Q: What does r2SCAN give for the 60° perfect dislocation in indium monoarsenide (InAs) (space group #216) (Burgers vector 1/2⟨110⟩, line along ⟨110⟩, glide plane (111), core structure: glide set, with a 5/7 ring and a single period, dipole array with cores 21 Å apart) (remark: not checked against measurements; the cell has little or no gap, so it may not be converged)?
A: The shortest In-As bond (at the As core) is 2.58 Å, the longest In-As bond (at the As core) is 2.82 Å and the As-As bond length (at the As core) is 2.46 Å.

Task: estimate the r2SCAN with HSE06 band edges result for Siᵢ in Al₇N₈Sc (space group #8) (an ordered alloy, with the pure elements as reservoirs) (remark: a lower state may be missing; the guest may have taken a host atom's site; an unsure finite-size correction; not checked against measurements).
Answer: formation energy with Fermi level in mid gap 5.59 eV and most stable charge with Fermi level in mid gap 3 e

Task: estimate the r2SCAN-D4//PBE0-D3(BJ) result for the gas-phase reaction GeH3(hmds) → GeH3 + hmds (hmds: bis(trimethylsilyl)amido) (remark: not checked against measurements).
Answer: bond dissociation enthalpy at 298 K 339.6 kJ/mol

Q: What does RPBE + transition-state theory with r2SCAN vibrations give for atomic Si adsorbed on the Ir/Si-terminated (010) facet of IrSi (structure type MnP) (ideal cut) (remark: the same calculation in r2SCAN missed its lab check on pure metals' adatoms; the perfect crystal would probably distort at 0 K; this ideal face wouldn't be stable in equilibrium; the crystal distorts easily, so it may depend on the cell; may not be converged with the cell's size)?
A: The log10 of the surface mass-transport diffusivity δD in cm³/s at 100 °C (along [100], stoichiometric crystal) is -29.8, the log10 of the surface mass-transport diffusivity δD in cm³/s at 300 °C (along [100], stoichiometric crystal) is -23.0 and the log10 of the surface mass-transport diffusivity δD in cm³/s at 400 °C (along [100], stoichiometric crystal) is -21.2.

Task: estimate the r2SCAN result for InP (F-43m) with Te on 1.56% of the P sites (3.1×10²⁰ cm⁻³) (periodic array of neutral dopants, at the undoped r2SCAN+rVV10 lattice) (remark: not checked against measurements).
Answer: change from spin-orbit coupling in the Fermi level's depth in the band (undoped host with as many electrons in rigid bands) -0.002 eV

Task: estimate the transition-state theory on r2SCAN+rVV10 result for the reaction Si-H + NH3 → Si-NH2 + H2 of one molecule with one Si-H bond in amorphous silicon nitride with 20 at.% incorporated H (SiN:H, simulated as Si₄₄N₆₂H₂₆) (at one 1.48 Å bond picked as typical, with the attacked Si bonded to H at 1.48, N at 1.73, N at 1.74 and N at 1.81 Å, and the leaving H to 1 Si) (remark: not checked against measurements; the glass is a bond-switching model; may be several orders of magnitude too high; no tunnelling or back reaction).
Answer: log10 of the rate constant in s⁻¹ (once the molecule is beside the bond, 25 °C) -19.8

Q: What does rev-vdW-DF2 give for an ordered monolayer of the sulfonic acid C12H26O3S (R-SO3H → RSO3* + ½ H2, R = dodecyl) on pristine (111) facet of Cu (3.64 molecules per nm², 1 per cell) (remark: this kind of calculation missed its lab check; such changes were mostly too negative)?
A: The change in work function on coating is -0.35 eV.

Task: estimate the RPBE ΔSCF on r2SCAN+rVV10 geometries result for a surface Al atom (bonded to 6 Ni and 2 Al, and to O of the adsorbate; 0.2 Å above the adsorbate-free surface's top heavy atom) beside intact adsorbed iPrOH on bare NiAl(110) (coverage 1.08 per nm²) (remark: its lab check passed, but had no case like this).
Answer: core-level Al 2p3/2 binding-energy shift (relative to the substrate's own line) 0.41 eV

Task: estimate the transition-state theory on rev-vdW-DF2//r2SCAN+rVV10 result for the reaction O-[C2H6ClSi]* + MoO2Cl2 → O-MoOCl2(O[C2H6ClSi])* at a full inhibitor layer of dichlorodimethylsilane (bound by SiMe2Cl2 + H* → SiC2H6Cl* + HCl; 2.8 per nm²), less one molecule per cell, on a-SiO₂ with an OH site density of 4.1 sites/nm² (1.45 nm² cell, gas at 10 Pa) (remark: not checked against measurements; an unconfirmed saddle; one patch of a glass that a learned potential made; the product can fall back, so it assumes a further step that takes 1 s; the slab has a lower form; with estimated vibrations).
Answer: log10 of the net rate per site in s⁻¹, ignoring competing reactions (250 °C) -13.9, log10 of the net rate per site in s⁻¹, ignoring competing reactions (400 °C) -11.3 and log10 of the net rate per site in s⁻¹, ignoring competing reactions (550 °C) -11.5

Q: What does ωB97X-D3(BJ) give for gaseous VMe3 (name: trimethylvanadium)?
A: The Hirshfeld charge on the V atom is 0.56 e, the Hirshfeld charge on each methyl ligand is -0.18 e, the Hirshfeld spin population on the V atom is 2.00 and the Hirshfeld spin population on each methyl ligand is 0.

Q: What does HSE06 on r2SCAN geometries give for an O atom (bonded to 3 In; to 4 In without the defect; 3.22 Å from the defect) at interstitial H (charge -1; as H on metal; nearest metals In at 1.8 Å, Ga at 1.9 Å, In at 2.8 Å, In at 3.0 Å and In at 3.2 Å) in amorphous indium gallium zinc oxide with an atomic ratio of In:Ga:Zn = 3:1:1 (remark: such values missed their lab check; a learned potential made the glass; usually not the lowest form at this charge)?
A: The quadrupole coupling C_Q of ¹⁷O is 3.03 MHz.

Q: What does PBEsol give for tetragonal (P42/nmc) HfO2 with Al on 12.5% of the cation sites and compensating vacancies on 3.12% of the O sites (stress-free, one quasi-random Hf28Al4O62 cell) (remark: not checked against measurements; the tetragonal cell is distorted, and is tetragonal only on average)?
A: The mean optical permittivity is 4.85.

Q: What does r2SCAN ΔSCF on r2SCAN+rVV10 geometries give for a Hf atom (in C4H15HfN4; bonded to 3 N, and to 2 N of the surface) of the adsorbed product of the step N-Hf(NMe2)3* + N2H4 → N-Hf(NMe2)2(NHNH2)* + HNMe2 (earlier: Hf(NMe2)4 binds at N-H and loses NMe2 as HNMe2) on β-Si₃N₄(0001) surface with 6.0 NH₂ and 6.0 NH groups per nm² (coverage 0.67 per nm²) (remark: not checked against measurements; the product may have lower forms; less sure for a transition metal in a compound)?
A: The core-level Hf 4f7/2 binding-energy shift (relative to Hf bonded to 4 N in gaseous Hf(NMe2)4) is -1.12 eV, the initial-state part of the Hf 4f7/2 shift (relative to Hf bonded to 4 N in gaseous Hf(NMe2)4) is -0.25 eV and the final-state (screening) part of the Hf 4f7/2 shift (relative to Hf bonded to 4 N in gaseous Hf(NMe2)4) is -0.87 eV.

Q: What does ωB97M-V/SMD//B3LYP-D4 with 12 explicit outer waters give for B(HO₂)(OH)₃⁻ (aq) (tetrahedral, singlet, ligand bound by 1 O, protonated at O; ligand, in any protonation state: peroxide)?
A: The total intrinsic atomic orbital charge on the outer waters is -0.22 e.

Q: What does transition-state theory on r2SCAN+rVV10 (no better than guessing on published processes) give for the initial uptake of MoF6 with no inhibitor on amorphous MoO3 with 4.1 OH per nm² (a model of molybdenum's native oxide) versus amorphous Si3N4 with 4.3 NH2 and 4.3 NH per nm² (precursor at 10 Pa) (remark: this method missed its lab check on sticking probabilities; first steps on ideal surfaces, not a film's selectivity; one patch of a glass that a learned potential made; the limits are for a further step that takes 1 s or no time; the slab has a lower form; this approach missed its lab check on selectivity; uptake on oxidised Mo is rough)?
A: The lower limit of log10 of the uptake rate on oxidised Mo over that on Si3N4 (250 °C) is -10.3, the lower limit of log10 of the uptake rate on oxidised Mo over that on Si3N4 (400 °C) is -8.0, the lower limit of log10 of the uptake rate on oxidised Mo over that on Si3N4 (550 °C) is -6.3, the upper limit of log10 of the uptake rate on oxidised Mo over that on Si3N4 (250 °C) is -3.1, the upper limit of log10 of the uptake rate on oxidised Mo over that on Si3N4 (400 °C) is -2.2 and the upper limit of log10 of the uptake rate on oxidised Mo over that on Si3N4 (550 °C) is -1.4.

Q: What does ωB97M-V//ωB97X-D3(BJ) give for the gas-phase ion-pair formation e⁻ + InCl2(NSi2H6) → InCl(NSi2H6)⁺ + Cl⁻ + e⁻ (remark: not checked against measurements)?
A: The thermochemical threshold energy at 0 K is 7.62 eV.

Q: What does B2GP-PLYP-D3(BJ)//ωB97X-D3(BJ) give for dissociative electron attachment to gas-phase HfCl₃(NCO) yielding HfCl₂(NCO)⁻ + Cl (remark: not checked against measurements)?
A: The thermochemical threshold energy at 0 K is 3.94 eV.

Q: What does RPBE//rev-vdW-DF2 give for the decomposition of surface-bound CH₃CCH₂ to surface-bound CH₃CCH and hydrogen adatom on W(110) (remark: not checked against measurements)?
A: The reaction energy (each species adsorbed separately) is -1.44 eV.

Q: What does PBE0-D3(BJ)/SMD//B3LYP-D4 give for water attack on cluster-modeled SiGe (GeH(OH)₂-SiH₃) with Ge-Si bond rupture in aqueous solution (3 further explicit waters, in pure water, direct path with no adduct) (remark: this method missed its lab check)?
A: The Gibbs energy of the reactant complex relative to the separated reactants (25 °C) is 7.5 kJ/mol, the Gibbs energy of the first transition state relative to the separated reactants (Ge-O forms, Ge-Si breaks and H transfer, 25 °C) is 156.1 kJ/mol, the Gibbs energy of the intermediate relative to the separated reactants (with the bond broken and a new group on the center, 25 °C) is 146.6 kJ/mol and the Gibbs energy of the product complex relative to the separated reactants (25 °C) is -2.7 kJ/mol.

Q: What does ωB97M-V/SMD//B3LYP-D4 with no outer waters give for the aqueous equilibrium [CeCl(H2O)7]³⁺ + Cl⁻ ⇌ [CeCl2(H2O)6]²⁺ + H2O (remark: this method missed its lab check; the method's mean absolute error on like measurements is 8.1 log units)?
A: The log10 of the binding constant at 25 °C is 10.1 and the standard Gibbs energy of reaction at 25 °C is -57.4 kJ/mol.

Q: What does RPBE//rev-vdW-DF2 give for the decomposition of chemisorbed or physisorbed AlHI₂ to surface-bound AlHI and I on Al/Ir-terminated IrAl(110) (remark: the barrier may be too low, as DFT didn't follow the whole path)?
A: The energy of the transition state relative to the gas-phase reactant is -1.85 eV.

Task: estimate the r2SCAN+rVV10 result for the reaction Ru(tmm)(CO)3 → Ru(tmm)(CO)2* + CO (Ru(tmm)(CO)3 = tricarbonyl(trimethylenemethane)ruthenium) at a full inhibitor layer of acetylacetone (enol) (bound by Hacac + OH* → C5H7O2* + H2O; 2.0 per nm²), less one molecule per cell, on a-TiO₂ with an OH site density of 4.1 sites/nm² (1.46 nm² cell) (remark: not checked against measurements; from a constrained structure, not a true saddle; one patch of a glass that a learned potential made).
Answer: transition-state energy (relative to the separated reactants) 1.14 eV, activation barrier (from the adsorbed state) 1.93 eV and shift of the transition-state energy by the inhibitor (inhibited less uninhibited surface, each at its best site) 0.16 eV

Task: estimate the DD-r2SCAN result for Pd_Hf in monoclinic hafnium(IV) oxide (net spin 2 μB at charge +2 and 1 μB at charge +1) (remark: the host itself traps this carrier about as well).
Answer: transition level above valence band (+2/+1) 0.74 eV and transition level below conduction band (+2/+1) 5.84 eV

Q: What does r2SCAN give for interstitial Li at the intrinsic stacking fault on (111) in CdTe (space group F-43m) (charge +1)?
A: The Bader charge of Li (on the lowest site in the fault) is 0.90 e, the distance from Li to its nearest atom (on the lowest site in the fault) is 2.884 Å, the Bader charge of Li (far from the fault) is 0.89 e and the distance from Li to its nearest atom (far from the fault) is 2.829 Å.

Q: What does r2SCAN give for a Mo vacancy in a stack of amorphous Al2O3 between Mo(110) electrodes (in the electrode's outer plane at interface 1, at a site bonded to 3 Al + 10 Mo, 8.9×10¹³ per cm²) (remark: one site in one model; the defect moves or rebonds away from this site; includes a wider rearrangement of the stack; only its sign was checked against measurements)?
A: The shift of the electron barrier (positive if the effective work function rises) is 0.48 eV.

Q: What does r2SCAN give for an O atom (bonded to 3 In and 1 Zn; 3.86 Å from the defect) at interstitial H (charge -1; as a hydroxyl; nearest metals Zn at 2.4 Å, Zn at 2.6 Å, Zn at 2.7 Å, Zn at 2.7 Å and Zn at 2.9 Å) in non-crystalline In-Zn oxide of metal composition In:Zn = 1:1 (remark: such values missed their lab check; a learned potential made the glass; it may ionize in a larger cell; metals trap two of the electrons, and in HSE06 such forms are almost never as stable as charge +1; includes a lasting rearrangement of the glass)?
A: The quadrupole coupling C_Q of ¹⁷O is -2.13 MHz and the field-gradient asymmetry η is 0.45.

Q: What does r2SCAN+rVV10//rev-vdW-DF2 give for the reaction CH3NHC* → CH2NHC* + H* on Ni-terminated δ-Ni2Si(100) (axes b < a < c) (remark: the same calculation in rev-vdW-DF2 missed its lab check)?
A: The activation barrier from the adsorbed reactant is 1.16 eV.

Task: estimate the DD-PBE0 on HSE06 geometries result for B on Si's site next to S on Si's site in diamond cubic Si (space group Fd-3m) (charge 0, spin 1/2, about C3v symmetry, nucleus: Si with 4 Si at 2.35 to 2.38 Å, 3.79 Å from the atom with the most spin, mean of 6 alike) (remark: probably depends on the cell's size; the isotropic part lacks core polarization).
Answer: isotropic ²⁹Si hyperfine coupling a -7.87 MHz and axial ²⁹Si hyperfine coupling b (A∥ = a + 2b) -0.90 MHz

Q: What does r2SCAN give for heavily thallium-doped β-Ga₂O₃ (C2/m) with dopants occupying 8.33% of the gallium sites (3.2×10²¹ atoms/cm³) (periodic array of neutral dopants, site beside 6 O, at the undoped r2SCAN lattice, a competing form, moved to the site beside 4 O, site symmetry m) (remark: not checked against measurements)?
A: The energy relative to the preferred form with site symmetry m is 0.46 eV, the mean nearest-neighbor distance of Tl is 2.056 Å, the shortest nearest-neighbor distance of Tl is 2.027 Å, the longest nearest-neighbor distance of Tl is 2.077 Å and the displacement of Tl from the lattice site is 0.06 Å.

Q: What does PBE0-D3(BJ)/SMD//B3LYP-D4 with no outer waters give for the aqueous conversion of [TiOCl3(OH)]²⁻ (distorted square pyramidal, singlet) to [TiOCl3(OH)(H2O)]²⁻ (octahedral, singlet) (balanced by liquid water) (remark: not checked against measurements)?
A: The standard Gibbs energy change at 25 °C is 10.1 kJ/mol.

Q: What does r2SCAN give for a nearest-neighbor Sc_Ga–Hᵢ pair in wurtzite gallium mononitride (space group #186) (charge +1, Cs symmetry, local vibrational mode: the highest of 5, mainly a stretch of N-H)?
A: The share of the mode's kinetic energy (on the defect's H) is 0.94, the share of the mode's kinetic energy (on an N 1.02 Å from the defect's H) is 0.07 and the angle of the motion from the c axis (for the defect's H) is 71 degrees.

Q: What does r2SCAN+rVV10 give for paired Y_Hf and V_O at the 180° DW on (010) in o-HfO₂ (Pca2_1) (with the tetragonal pattern reversed and the polar layers in register, which is locally Pbca, charge +1, defect at (0, 0, 0) and (0.25, -0.25, 0.25) of the non-polar parent's cell, 3-fold O site, one defect per 53 Å² of wall, wall moving with oxygen staying in its cation tetrahedron) (remark: not checked against measurements; a lower path may be missing; uncorrected for its images' field, which can attract the wall)?
A: The barrier for the wall to step through the defect (easier direction) is 0.506 eV, the barrier for the wall to step through the defect (harder direction) is 0.530 eV, the highest overall climb for the wall to pass the defect (easier direction) is 2.193 eV and the highest overall climb for the wall to pass the defect (harder direction) is 2.423 eV.